Computed values

* CaPtSiGe2 (I4mm), -1.2% biaxial strain in the (110) plane: HSE06 calculated bandgap energy 0.00 eV
* CuPtTiZn (I-4m2): HISS+SOC calculated bandgap energy 0.00 eV
* Hf2PtSe6 (P-3m1): r²SCAN+D3(BJ) calculated bandgap energy 0.46 eV
* Ti2SnS6 (P-3m1): r²SCAN+rVV10 calculated bandgap energy 0.51 eV
* NbPd4 (I4/m), (001)-plane biaxial strain: -1.5%, cell clamped out of plane: HSE06 calculated bandgap energy 0.00 eV
* N3Na (I4/mcm): HSE06 calculated bandgap energy 4.95 eV
* FeAsTe (P21/c): PBE0 calculated bandgap energy 2.39 eV
* InO4Sb (Cmcm), keeping the InAsO4 lattice: HSE06 (remark: doubtful: two programs disagree under PBEsol) calculated bandgap energy 2.73 eV
* F6PbSr (P312), keeping the SrSnF6 lattice: HSE06 calculated bandgap energy 5.90 eV
* Ca2MnO3 (P-3m1): r²SCAN+rVV10 calculated bandgap energy 1.82 eV
* LaO3Y (P21/m): HSE12s calculated bandgap energy 5.70 eV
* Cl4I2K2Te (I4/m): HSE06 calculated bandgap energy 2.60 eV
* B3N2P (C222): evGW@r²SCAN calculated bandgap energy 2.82 eV
* HgCd3S3Se (R3m): HSE06 calculated bandgap energy 1.18 eV
* Hf2TiZrN4 (P2/m): HSE03 calculated bandgap energy 0.00 eV
* B2TiW2 (P4/mbm): r2SCAN calculated bandgap energy 0.00 eV
* MoB2 (P63/mmc), on the lattice of CrB2: PBEsol calculated bandgap energy 0.00 eV [experimental value: unstrained MoB2 (hexagonal, P6/mmm): band gap 0 eV (metallic, no gap)]
* At2Pb (P63mc), uniaxial strain ∥ [11-20]: +2.4%: CAM-B3LYP calculated bandgap energy 4.53 eV
* BaSiTe3 (C2/m): GLLB-SC calculated bandgap energy 2.00 eV
* AlGeO3 (P-31m): DSH+SOC calculated bandgap energy 6.70 eV
* AsGaIn3P3 (Pm), (001)-plane biaxial strain: -2.25%, cell clamped out of plane: HSE06 calculated bandgap energy 1.39 eV
* BN (F-43m), +1.6% biaxial strain in the (110) plane: HSE06 calculated bandgap energy 5.75 eV [experimental value: unstrained BN (cubic, F-43m): band gap 6.1 eV]
* CrMo8W (P-1): r2SCAN calculated bandgap energy 0.00 eV
* Ge2InNbO8 (I-4m2): r2SCAN calculated bandgap energy 3.59 eV